Calculated properties

formula  space group  case  method  result
AgCu2Br4  I-4  -  DFT-PBEsol  density of electronic states g(E) within roughly 0.2 eV on either side of the Fermi level 0.910 states/eV per atom; modulus of rigidity (Hill average) 7.58 GPa; Hill Young's modulus E_H 20.05 GPa; C11 23.66 GPa; C12 15.41 GPa; C13 16.68 GPa
Ti4C2PS  P-6m2  -  DFT-PBEsol  density of electronic states g(E) within roughly 0.2 eV on either side of the Fermi level 0.425 states/eV per atom; modulus of rigidity (Hill average) 140.3 GPa; Hill Young's modulus E_H 340.6 GPa; C11 340.5 GPa; C12 105.6 GPa; C13 130.3 GPa
Ti2NiGa  P4/mmm  -  DFT-r2SCAN  density of electronic states g(E) within roughly 0.2 eV on either side of the Fermi level 0.937 states/eV per atom; Fermi-surface average of v_F 2.610 10⁵ m/s; orientationally averaged unscreened plasma frequency 4.072 eV; unscreened plasma energy in the basal plane 3.958 eV; c-axis Drude plasma frequency 4.293 eV; ⟨ρλ⟩ (orientational average) 10.44 10⁻¹⁶ Ω m²
Hf3Zr  Pmm2  in the unit cell of Sc3Zr  DFT (LDA)  density of electronic states g(E) within roughly 0.2 eV on either side of the Fermi level 0.954 states/eV per atom; Fermi-surface average of v_F 3.133 10⁵ m/s
LaIrGe2Si  I4mm  -  DFT-r2SCAN  density of electronic states g(E) within roughly 0.2 eV on either side of the Fermi level 0.306 states/eV per atom; orientationally averaged unscreened plasma frequency 4.150 eV; unscreened plasma energy in the basal plane 3.953 eV; c-axis Drude plasma frequency 4.517 eV; ⟨ρλ⟩ (orientational average) 19.41 10⁻¹⁶ Ω m²; ρλ perpendicular to the c-axis 22.04 10⁻¹⁶ Ω m²
Mg6CdZn  I4/mmm  -  DFT-r2SCAN  density of electronic states g(E) within roughly 0.2 eV on either side of the Fermi level 0.348 states/eV per atom
Co7Al  Fm-3m  ε_[001] = -1.5%, uniaxial  DFT (LDA)  density of electronic states g(E) within roughly 0.2 eV on either side of the Fermi level 1.479 states/eV per atom; spin polarization near the Fermi level -56.98 %; largest local magnetic moment (spin contribution) 1.417 Bohr magnetons
TaRuSi  Cmcm  on the lattice of TaCoSi  AM05  density of electronic states g(E) within roughly 0.2 eV on either side of the Fermi level 0.764 states/eV per atom
LuNiSiN  P4/nmm  -  DFT (LDA)  density of electronic states g(E) within roughly 0.2 eV on either side of the Fermi level 0.287 states/eV per atom
Hf2WNi  P4/mmm  in the unit cell of Ti2WNi  LAK  density of electronic states g(E) within roughly 0.2 eV on either side of the Fermi level 0.703 states/eV per atom; Fermi-surface average of v_F 4.480 10⁵ m/s
W2SiGe3  C2  -  DFT-PBEsol  density of electronic states g(E) within roughly 0.2 eV on either side of the Fermi level 0.424 states/eV per atom; modulus of rigidity (Hill average) 93.69 GPa; Hill Young's modulus E_H 242.9 GPa; orientationally averaged unscreened plasma frequency 3.758 eV; ⟨ρλ⟩ (orientational average) 16.70 10⁻¹⁶ Ω m²; Poisson's ratio ν_H in the Hill approximation 0.296
InSe  I4/mmm  -  rVV10  density of electronic states g(E) within roughly 0.2 eV on either side of the Fermi level 0.216 states/eV per atom; Fermi-surface average of v_F 4.735 10⁵ m/s; relative energy vs. the R3m polymorph 31.00 meV per atom
Ta3Nb  Fm-3m  -  DFT-r2SCAN  density of electronic states g(E) within roughly 0.2 eV on either side of the Fermi level 1.319 states/eV per atom; Fermi-surface average of v_F 5.754 10⁵ m/s; orientationally averaged unscreened plasma frequency 8.848 eV; ⟨ρλ⟩ (orientational average) 4.261 10⁻¹⁶ Ω m²
VCo3Al2  P4/mmm  ε_[001] = +2.4%, uniaxial  DFT-PBEsol  density of electronic states g(E) within roughly 0.2 eV on either side of the Fermi level 0.831 states/eV per atom; spin polarization near the Fermi level 30.90 %; largest local magnetic moment (spin contribution) 0.646 Bohr magnetons; E_strain 3.534 meV per atom; σ_uniaxial (tensile > 0) 2.935 GPa
Nb2AlSb3  P-4m2  -  DFT-r2SCAN  density of electronic states g(E) within roughly 0.2 eV on either side of the Fermi level 0.212 states/eV per atom; orientationally averaged unscreened plasma frequency 1.806 eV; unscreened plasma energy in the basal plane 1.895 eV; c-axis Drude plasma frequency 1.613 eV; ⟨ρλ⟩ (orientational average) 59.97 10⁻¹⁶ Ω m²; ρλ perpendicular to the c-axis 53.14 10⁻¹⁶ Ω m²
LuGeBi  Cmcm  -  DFT-HSE06  density of electronic states g(E) within roughly 0.2 eV on either side of the Fermi level 0.354 states/eV per atom